DFT (r2SCAN) run on Cr₃Sn (Pm-3n) finished: polycrystalline longitudinal sound velocity = 6.349 km/s, transverse sound velocity v_t of the polycrystalline aggregate = 3.319 km/s, Θ_D (elastic) = 465.3 K
SevenNet-l3i5 (machine-learned potential) run on MnCoPtAl (F-43m) finished: polycrystalline longitudinal sound velocity = 4.419 km/s, transverse sound velocity v_t of the polycrystalline aggregate = 1.496 km/s, Θ_D (elastic) = 213.5 K